First-principles data

Pd impurity at the bcc-Mo Σ19(116)[11̄0] STGB, substituting for Mo 0.9 Å from the boundary plane, one solute atom per 0.61 nm² by r2SCAN (remark: this method missed its lab check) => solute segregation energy, referenced to a substitutional site in bulk Mo (negative values favour segregation) -1.06 eV
a-Al₂SiO₅, one Kr atom, at one cell's lowest site, centred 2.42 Å from the nearest atom of the undisturbed glass, closest contact Kr to O 2.79 Å by r2SCAN on r2SCAN+rVV10 geometries (remark: not checked against measurements; a learned potential made the glass; bonds of the glass change) => solution energy E_sol (gas-phase reference, negative = bound) 0.86 eV